Computed values

r2SCAN+rVV10 run on fluorinated w-ZnO(10-10) (11.9 F/nm²), top Zn atom (originally bonded to 4 F and 1 O) carrying 1 OH (the surface has 1 F fewer), 1.34 nm^2 surface supercell (remark: the surface is metastable, as it has a lower form) finished: q_Bader(Zn) = 1.42 e, overall QTAIM (Bader) charge of the ligands = -0.63 e, Δz(Zn), outward positive = 0.03 angstrom, shortest Zn-surface bond distance, d_min = 1.96 angstrom, number of remaining Zn–surface bonds = 4